Calculations on Li2CaSi (space group Pmmn) with r2SCAN yield a real part of the dielectric function at 633 nm of 10 and an imaginary part of the dielectric function at 633 nm of 20.
With r2SCAN+rVV10, we obtain for Fr2LiAlP2 (space group Ibam) a m_h* (∥ a) of 1.3 m0 and a hole effective mass along the c axis of 2.6 m0.